{"formula": "indium gallium phosphide (In₇GaP₈)", "sg": "F-43m", "xc": "HSE06 with spin-orbit coupling where it matters, at 300 K", "electron density-of-states effective mass (HSE06) [mₑ]": 0.10}